Calculated properties

a bilayer of α-In2Se3 (fourfold side up) on α-In2Se3 (fourfold side down) midway between AbBcA BaCcB and AbBcA CbAaC stacking (at +4% biaxial strain, sites lettered from the bottom, anions in capitals) was studied in LDA (remark: not checked against measurements; rough, as the gap is nearly or fully closed), where its ΔE vs. AbBcA BaCcB stacking equals 33.65 meV per unit cell and its interlayer separation measured between the facing planes of atoms equals 2.806 angstrom.
a bilayer of α-In2Se3-type Ga2S3 (fourfold side up) on α-In2Se3-type Ga2S3 (fourfold side down) midway between AbBcA BaCcB and AbBcA CbAaC stacking (sites lettered from the bottom, anions in capitals) was studied in HSE06-D3(BJ) on r²SCAN+rVV10 geometries (remark: not checked against measurements; sensitive to the layer spacing, which this method didn't relax), where its ΔE vs. AbBcA BaCcB stacking equals 20.84 meV per unit cell.
Within LDA, a bilayer of α-In2Se3-type Ga2Se3 (fourfold side up) on α-In2Se3-type Ga2Se3 (fourfold side down) in AbBcA AcBbA stacking (registry given bottom first, anions in caps) (remark: not checked against measurements) is found to have a ΔE vs. AbBcA BaCcB stacking of 76.25 meV per unit cell and an interlayer separation measured between the facing planes of atoms of 3.790 angstrom.